Calculated properties

compound & space group & case & functional & remark & result & measured \\
\hline
In$_{4}$S$_{3}$Se$_{3}$ & C2, #5 & (100) slab, 19.6 Å thick film & TM & doubtful: it includes the strain energy of another functional's geometry & surface energy per unit area 0.4 J/m^2 & - \\
Ti$_{2}$RhC (titanium rhodium carbide) & R-3m, #166 & B replacing C ($\mathrm{B_{C}}$), sublattice concentration 1/7 & vdW-DF3-opt2 & - & density of states N(E) averaged over approximately E$_{F}$ ± 0.4 eV 0.701 states/eV per atom & - \\
Sc2ZrO & P63/mmc & - & r²SCAN & - & cell length a 3.188 Å; cell length c 15.81 Å; density ρ 4.705 g/cm3; average nearest-neighbour interatomic distance 2.482 Å; minimum nearest-neighbour distance 2.247 Å & - \\
hexagonal BaTiO3 & P63/mmc & Ag substituting for Ti (site 1 of 2), 1 in 6 & GGA-PBEsol & doubtful: the cell's symmetry or starting geometry may have kept it from a lower structure & ΔE$_{sub}$ 10.9 eV & - \\
Sc$_{4}$Ni$_{2}$GaGe$_{4}$ (scandium nickel gallium germanide) & C2/m, #12 & (110) slab, 11.4 Å thick film & GGA-PBEsol & - & calculated electronic band gap 0.0 eV & - \\
2H-CuAlO$_{2}$ & P6$_{3}$/mmc, #194 & Se replacing Al ($\mathrm{Se_{Al}}$), sublattice concentration 1/8 & HSE06 & - & cell length a 2.934 Å; cell length c 11.25 Å; ⟨d⟩ from the doped site to its 6 NNs 2.103 Å; ΔV$_{atom}$/V$_{atom}$ 5.240 % & - \\
SrMgAu & Pnma & (010) surface, 4.5 Å film & BEEF-vdW & - & density of states N(E) averaged over approximately E$_{F}$ ± 0.2 eV 0.713 states/eV per atom & - \\
Sc$_{4}$InBiO (scandium indium bismuth oxide) & P2$_{1}$/m, #11 & neutral Sc vacancy defect ($\mathrm{Vac_{Sc}}$) (site 3 of 3), supercell of 28 atoms & GGA-PBEsol & doubtful: it relaxed to a cell whose proportions differ from the given one's by over 8% & density of states N(E) averaged over approximately E$_{F}$ ± 0.4 eV 0.724 states/eV per atom & - \\
SiGe & P-4m2, #115 & Sb replacing Ge ($\mathrm{Sb_{Ge}}$) (next to 4 Si), sublattice concentration 1/32 & GGA-PBEsol & - & calculated max. energy gap near E$_{F}$ 0.238 eV; calculated energy of the lowest unoccupied state relative to the highest occupied state 0.000 eV & Si0.5Ge0.5 (alloy, amorphous): optical gap 1.43 eV (film, hydrogenated a-Si,Ge:H, about 50 at.% Ge, magnetron sputtered, Tauc plot) \\
MgAuF5 & P-1 & Ag substituting for Mg, 1 in 4 & HSE06 & - & calculated max. energy gap near E$_{F}$ 2.913 eV; calculated energy of the lowest unoccupied state relative to the highest occupied state 2.913 eV; total spin moment per cell 1 μ_B; maximum spin magnetic moment on a single atom 0.656 μ_B & - \\
In4P3As & R3m & (11-20) surface, 8.4 Å film & GGA-PBEsol & - & surface energy per unit area 0.6 J/m^2 & - \\
Mg$_{6}$YAg$_{4}$ intermetallic & P-6m2, #187 & neutral Ag vacancy defect ($\mathrm{Vac_{Ag}}$) (9-fold site), vs. pure elements, 33 atoms/cell & LDA & doubtful: it includes the strain energy of another functional's geometry & formation enthalpy 0.8 eV & - \\
Ba3Mg3Au6Zn2Cd & C2 & - & GGA-PBEsol & - & formation energy per atom -0.5 eV per atom & - \\
Ga$_{3}$NAs$_{2}$ & Pmm2, #25 & neutral N vacancy defect ($\mathrm{Vac_{N}}$), supercell of 24 atoms & r²SCAN & doubtful & total spin moment per cell 0.338 μ_B; maximum spin magnetic moment on a single atom 0.041 μ_B & - \\
Ni$_{4}$CuIn intermetallic & F-43m, #216 & neutral H at an interstitial site ($\mathrm{H_{i}}$), supercell of 24 atoms & PBEsol+DMFT & not the ground state & max. long-lived d moment (PM state) 0.169 μ_B; instantaneous d-shell moment (maximum over sites) 1.002 μ_B & - \\
In$_{2}$AlAs$_{2}$Sb & I-4m2, #119 & (100) slab, 6.5 Å thick film & r²SCAN+SOC & - & conduction band minimum below the vacuum level 4.6 eV & - \\